DFT results

KMnF3 (space group Pnma), Cd substituting for Mn, 1 in 8 by r²SCAN+rVV10 (remark: not the ground state) -> total magnetic moment per cell 35 μ_B, maximum local spin moment 4.442 μ_B
tetragonal In₂AuNi₂ (space group P4/mbm), (100)-oriented surface, slab thickness = 10.3 Å by PET-OMat-S (machine-learned potential) -> E_surf 1.26 J/m^2
tetragonal CuAg₃ (space group P4/nmm), (101)-oriented surface, slab thickness = 8.4 Å by HSE06 -> near-Fermi-level density of states (DOS, window half-width ≈ 0.2 eV) 0.280 states/eV per atom
monoclinic Sc₄SbBi₃ (space group P2/c) by HSE06 -> near-Fermi-level density of states (DOS, window half-width ≈ 0.4 eV) 0.127 states/eV per atom
GaNi₂Y, (112̄0) thin film, roughly 12 angstroms thick, using the ordered phase's crystallographic axes by r2SCAN -> electron work function 4.15 eV
tetragonal CuSrSeF (space group P4/nmm), (100)-oriented surface, slab thickness = 4.0 Å by HSE06 -> electron affinity (EA) 2.62 eV
orthorhombic IrRu (space group Pmma), (001)-oriented surface, slab thickness = 4.7 Å by HISS -> theoretical band gap E_g 0.00 eV
monoclinic AlSr₂GeAs (space group P2₁/m), (010)-oriented surface, slab thickness = 12.8 Å by HSE06 -> ionization potential (IP) 3.46 eV